yttrium rhodium carbide YRhC2 in Amm2, -1% uniaxial strain along [010]
functional: r²SCAN
V/N: 13.3 Å³/atom

γ-InSe in R3m, +1.2% biaxial strain in the (0001) plane
functional: PET-OMat-S+D3(BJ) (machine-learned potential)
V/N: 29.7 Å³/atom

LiZnP in F-43m, -3% biaxial strain in the (111) plane
functional: SevenNet-l3i5 (machine-learned potential)
energy relative to the unstrained structure: 14.04 meV/atom
average in-plane stress (tensile positive): -4.976 GPa

Li2Be2PSb in P4mm
functional: PET-OMat-S (machine-learned potential)
G_H: 32.31 GPa
Hill-averaged Young's modulus: 80.50 GPa
elastic constant C11: 127.8 GPa
elastic constant C12: 7.78 GPa
elastic constant C13: 25.66 GPa
elastic constant C33: 101.6 GPa

ordered SnS0.2Se0.8 in C2/m, on the lattice of Pb5SSe4
functional: HSE06
calculated electronic band gap: 0.00 eV

NaSbTe2 in P4mm
functional: BEEF-vdW
formation enthalpy: -0.43 eV/atom

intermetallic ZrNi6Al in P4/mmm
functional: PBEsol
minimum optical phonon frequency ω_min at the Γ point (imaginary modes negative): 143.5 1/cm

Sc3GaAlN5 in R3m
functional: PET-OMat-S (machine-learned potential)
bulk elastic modulus: 146 GPa